DFT results

| Formula | Space group | Case | Theory | Remark | Result | experimental value |
|---|---|---|---|---|---|---|
| RuIrBr6 | P-31m, trigonal | - | vdW-DF-cx | - | average DOS within approximately ±0.4 eV of the Fermi level 0.404 states/eV per atom | - |
| CoAuAl3 | P3m1, trigonal | point defect Vac_Al⁰ (9-fold site), 30-atom cell | PBE | - | average DOS within approximately ±0.4 eV of the Fermi level 0.357 states/eV per atom | - |
| TaMoS3Se | P3m1, trigonal | point defect S_Ta⁰, 24-atom cell, from the pure elements | PET-OMat-S (machine-learned potential) | doubtful: it includes the strain energy of another functional's geometry | formation enthalpy 4.82 eV | - |
| ScHf3Al12 | P4mm, tetragonal | point defect In_Al (site 7 of 8), 1 in 24 | PBE | - | a 4.022 angstrom; c 17.31 angstrom; average distance from the dopant site to its 12 nearest neighbors 2.984 angstrom; change in average atomic volume 1.276 % | - |
| Sc6CdIn | P-6m2 | Ta substituting for Sc (site 2 of 2), 1 in 18 | PET-OMAD-S (machine-learned potential) | - | energy of substitution 0.89 eV | - |
| GaAl2As2P(010) | Cm, monoclinic | 6.0 Å film | HSE06@PBE | - | calculated bandgap energy 1.03 eV | - |
| NbWS2Se2 | Cm, monoclinic | two-dimensional crystal, 2 layers | LDA | doubtful | work function Φ 5.73 eV | - |
| PtSSe | P21/m, monoclinic | two-dimensional crystal, 1 layer | vdW-DF-cx | - | VBM depth below vacuum 5.99 eV | - |
| β-cristobalite SiO2 | I-42d | (110) surface, 5.3 Å film | r2SCAN+D4 | doubtful: it includes the strain energy of another functional's geometry | γ_surf 1.47 J m⁻² | SiO2 (phase not stated): mean surface energy = 0.287 J/m² (surface free energy in vacuo) |
| ordered W0.5Mo0.5O3 | Pm, monoclinic | two-dimensional crystal, 2 layers | vdW-DF-C09 | doubtful | VBM depth below vacuum 8.54 eV | - |
| WSnTe3Se | C2/m | - | PET-OMAD-S (machine-learned potential) | doubtful: it relaxed to a cell whose proportions differ from the given one's by over 8% | polycrystalline shear wave velocity 1.245 km s⁻¹; Debye temperature from elastic wave velocities 132.0 K | - |
| ordered Cs0.5Rb0.5CuHfN2 | I-42m, tetragonal | - | revTPSS | - | calculated bandgap energy 0.24 eV | - |
| Mg2TiGeO6 | R3, rhombohedral | - | SevenNet-l3i5 (machine-learned potential) | - | Debye temperature from elastic wave velocities 659.4 K | - |
| Ga3N2P | P3m1, trigonal | point defect Ga_N⁰ (site 3 of 4), 36-atom cell | PBEsol | doubtful | average DOS within approximately ±0.4 eV of the Fermi level 0.193 states/eV per atom | - |
| TaWS2Se2 | P3m1, trigonal | point defect As_Se (next to 3 Ta), 25% As | rev-vdW-DF2 | - | average DOS within approximately ±0.4 eV of the Fermi level 0.396 states/eV per atom | - |
| ScInGa2O6 | P-3m1 | (10-10) surface, 11.5 Å film | PBE | - | electron affinity (EA) 4.53 eV | - |
| beta-Ge3N4 | - | point defect Vac_Ge⁰, 28-atom cell | BLYP+D3 | - | total spin moment m_s of the cell 4 μB; maximum atom-resolved spin moment 0.883 μB | - |
| PtPdSi2 | Pmn21 | Ga substituting for Si (site 1 of 2), 1 in 16 | LDA | - | energy of substitution -0.34 eV | - |
| Nb2MoSi6 | C222, orthorhombic | point defect Vac_Mo⁰, 36-atom cell | r²SCAN | - | average displacement of first-nearest-neighbor atoms away from the defect site -0.066 angstrom; largest atomic shift in the host crystal 0.133 angstrom | - |
| CuPt-ordered InGaP2 | R3m | (11-20) surface, 6.0 Å film | PBE0@PBE | - | VBM depth below vacuum 6.06 eV | - |
| CrSiS3 | - | two-dimensional crystal | WC | not the ground state | calculated bandgap energy 0.91 eV | - |
| Sc3CoC4 | Immm, orthorhombic | - | LDA | - | ΔH_f -0.57 eV/atom | - |
| ordered PbSe0.5S0.5 | P4/mmm, tetragonal | - | PBEsol | - | highest zone-center phonon frequency of the computed cell 104.4 cm⁻¹ | - |
| InAlN2 | - | (11-20) film, about 8 Å thick (on the ordered crystal's own axes), with Sc for the outermost In | PBEsol | - | electron affinity (EA) 2.65 eV | - |
| CaMgRb2F6 | Fm-3m, cubic | - | PBE | doubtful | m_h* (harmonic average over directions) 3.405 mₑ | - |
| Ga2PAs | P-4m2 | - | HSE06@PBE | - | calculated bandgap energy 1.95 eV | GaP0.5As0.5 (alloy, F-43m): band gap = 2.05 eV |
| CaCl2-type GeO2 | Pnnm, orthorhombic | point defect Vac_O⁰, under -1% of biaxial strain in the (100) plane, 24-atom cell | PBEsol | - | average displacement of first-nearest-neighbor atoms away from the defect site -0.059 angstrom; largest atomic shift in the host crystal 0.125 angstrom | - |
| Y2In(11-20) | P63/mmc, hexagonal | 5.3 Å film | vdW-DF-C09 | - | work function Φ 2.78 eV | - |
| Hf4C3N | Pm-3m, cubic | point defect Vac_Hf⁰ (next to 6 C), 32-atom cell | LDA | - | average DOS within approximately ±0.4 eV of the Fermi level 0.252 states/eV per atom | - |
| CuGaS2 | Pmn21, orthorhombic | - | PBEsol+D3(BJ)+SOC | - | average DOS within approximately ±0.4 eV of the Fermi level 0.053 states/eV per atom | - |
| Ti4CoAlN2(11-20) | P-6m2, hexagonal | 5.9 Å film | PBEsol | - | average DOS within approximately ±0.2 eV of the Fermi level 0.707 states/eV per atom; spin polarization P close to the Fermi level -8.81 %; maximum atom-resolved spin moment 0.787 μB | - |
| ordered Hf0.5Zr0.5S2 | - | two-dimensional crystal | PBEsol | - | electron affinity (EA) 5.28 eV | - |